{"formula": "Th2Ni6Ru2P", "sg": "Amm2", "xc": "r²SCAN", "formation energy per atom [eV per atom]": -0.5}